Simulation summary

Fe2Ge2Se7 (#5) | DFT (r2SCAN) | largest atomic moment 3.48 μB | magnetisation 0.00 T | lead of parallel spins over the best other order -198.5 meV per magnetic atom
calcium indium sulfide (CaIn2S4) (#164) | DD-r2SCANH with spin-orbit coupling | excess of the least direct gap over the band gap by DD-r2SCANH 0.00 eV
Ac3Bi2Si (#12) | DFT (r2SCAN) | net moment 0.00 μB per atom
La2CuTcO6 (P21/c) | r2SCAN+rVV10 | density 7.13 g/cm³ | energy above competing phases 2 meV/atom | cohesive energy 6.27 eV/atom
AgCu4Gd (#216) | DFT (r2SCAN) | density 9.58 g/cm³ | energy above competing phases -34 meV/atom | cohesive energy 3.94 eV/atom | states at Fermi level 0.46 per eV per atom
Co2CrBr6 (Pnn2) | r2SCAN+U+rVV10 | volume 24.5 Å³ per atom
CCeSi2Zr2 (#123) | DFT-PBE | largest atomic moment 0.67 μB | magnetisation 0.00 T | size of the spin polarisation at Fermi level 0.0 % | lead of parallel spins over the best other order -8 meV per magnetic atom
Cl4Li2Mg (#82) | DFT-PBE | volume 25.0 Å³ per atom